We ran r2SCAN meta-GGA on the (100) surface of LiSm2OsO6 (P21/c) and found that its surface energy is 1.2 J/m².

When TiNb3S6 (P6322) is calculated with r2SCAN meta-GGA (remark: only rough, in a semimetal), the ratio of the second-greatest to the greatest of the three principal plasma energies is 0.96.

When AlN is calculated with G₀W₀@r2SCAN, with spin-orbit coupling where it matters, averaged at 300 K, over all directions, the mean hole mass by G0W0 is 0.961 mₑ.

We ran r2SCAN+U on CaMg3Ti4O12 (Im-3) and found that its formation energy is -3.2 eV per atom.

We ran DFT (PBEsol) on V$_6$GaC$_4$ (Cmcm, orthorhombic) and found that its resistivity at 300 K of a square wire 8 nm wide is 53.7 μΩ cm.

We ran DD-r2SCANH with spin-orbit coupling on TiSnO$_4$ (Cmmm, orthorhombic) and found that its theoretical band gap is 4.0 eV.

When the (310) surface of Rb2AgAs (Cmcm) is calculated with r2SCAN+rVV10 (remark: perhaps lowered by a distortion), the surface energy is 0.5 J/m².

We ran r2SCAN meta-GGA on TaPt$_2$ (Immm, orthorhombic) and found that its density is 20.03 g/cm³, its energy above competing phases is 18 meV/atom, its cohesive energy is 7.20 eV/atom and its states at Fermi level is 0.50 per eV per atom.

We ran r2SCAN+rVV10, from the optical spectrum on TiV$_6$Mo$_5$ (Cmmm, orthorhombic) and found that its plasma energy of the free electrons is 5.58 eV.

We ran r2SCAN+rVV10 on a (001)-oriented surface of BaSe$_3$ (P$\bar{4}$2$_1$m, tetragonal) and found that its surface energy is 0.5 J/m².

We ran r2SCAN+rVV10 on kawazulite (Bi$_2$Te$_2$Se) and found that its density is 7.56 g/cm³, its energy above competing phases is -12 meV/atom and its cohesive energy is 2.91 eV/atom. In experiments on Bi2Te2Se (R-3m), the density is 8.08 g/cm³ (kawazulite, calculated from X-ray cell).

When a (001)-oriented surface of SrZnCl$_4$ (I4$_1$/a, tetragonal) is calculated with r2SCAN meta-GGA, the surface energy is 0.2 J/m².

We ran r2SCAN meta-GGA on Mn$_2$Mo$_3$O$_8$ (P6$_3$mc, hexagonal) and found that its formation energy is -2.1 eV per atom.

We ran r2SCAN+rVV10 on KAg$_2$TaSe$_4$ (Ama2, orthorhombic) and found that its density is 5.35 g/cm³, its energy above competing phases is 18 meV/atom and its cohesive energy is 4.03 eV/atom.

When a (013)-oriented surface of SrPd$_2$Sn$_2$ (P2$_1$/m, monoclinic) is calculated with r2SCAN meta-GGA, the surface energy is 0.8 J/m².

We ran Boltzmann equation in PBEsol on Rb2W2O7 (P21/c) (temperature: 300) and found that its mean lattice thermal conductivity at 300 K by the Boltzmann equation in PBEsol is 2.12 W/(m K), its lattice thermal conductivity in its worst direction at 300 K by the Boltzmann equation in PBEsol is 0.58 W/(m K), its ratio of the best direction's lattice thermal conductivity to the worst's at 300 K by the Boltzmann equation in PBEsol is 6.24, its mean width of the phonons, as a share of their frequency, at 300 K by the Boltzmann equation in PBEsol is 3.32 % and its share of the lattice thermal conductivity that is tunnelling between modes at 300 K by the Boltzmann equation in PBEsol is 14.48 %.

When hexagonal Li$_2$O$_2$ is calculated with r2SCAN meta-GGA, the electronic permittivity is 2.88, the lowest optical vibration at Γ is 136 cm⁻¹ and the highest vibration at Γ, with the longitudinal shift is 835 cm⁻¹.

When MnCN$_2$ (R$\bar{3}$m, rhombohedral) is calculated with r2SCAN meta-GGA, the depth of absorption at 30.4 nm by TDDFT is 21.0 nm, the depth of absorption at 58.4 nm by TDDFT is 9.0 nm, the reflectance at 30.4 nm by TDDFT is 0.84 % and the reflectance at 58.4 nm by TDDFT is 10.5 %.

When Li3Nb3TeO12 (P1) is calculated with r2SCAN meta-GGA, the electronic permittivity is 4.89, the lowest optical vibration at Γ is 94 cm⁻¹, the highest vibration at Γ, with the longitudinal shift is 917 cm⁻¹, the lowest polar vibration is 94 cm⁻¹ and the static birefringence is 0.42.

We ran HSE06+D3 on LiCuIn$_2$Te$_4$ (I$\bar{4}$, tetragonal) and found that its theoretical band gap is 1.8 eV.

When Ba$_4$SrO$_5$ (I4/m, tetragonal) is calculated with r2SCANh, the static dielectric constant is 45.

We ran r2SCAN meta-GGA on CrFe$_2$As$_6$ (P2/m, monoclinic) and found that its volume is 16 Å³ per atom.

When rhombohedral As$_2$Te$_3$ is calculated with vdW-DF-cx, the formation energy is 0.0 eV per atom. Measurements on As2Te3 (C2/m) find a formation enthalpy of -9 kcal/mol (298 K).

When HgIn$_4$P$_4$S (I$\bar{4}$, tetragonal) (temperature: 300) is calculated with Boltzmann equation in r2SCAN, the mean lattice thermal conductivity at 300 K by the Boltzmann equation in r2SCAN is 5.70 W/(m K), the lattice thermal conductivity in its worst direction at 300 K by the Boltzmann equation in r2SCAN is 5.27 W/(m K), the ratio of the best direction's lattice thermal conductivity to the worst's at 300 K by the Boltzmann equation in r2SCAN is 1.12, the mean width of the phonons, as a share of their frequency, at 300 K by the Boltzmann equation in r2SCAN is 0.88 % and the share of the lattice thermal conductivity that is tunnelling between modes at 300 K by the Boltzmann equation in r2SCAN is 1.18 %.